Computed values

[r2SCAN] Ta2VFe (P4/mmm), Zn substituting for Fe, 1 in 8 (remark: doubtful): unit cell dimension a = 3.107 Å, c = 6.247 Å, doped-site bond distance d_avg, averaged over the 8 nearest neighbours = 2.710 Å, lattice volume change on a per-atom basis = 0.561 %
[r²SCAN+rVV10] W2SnS4Se2 (P1): unit cell dimension a = 9.106 Å, b-axis lattice constant = 9.358 Å, c = 9.358 Å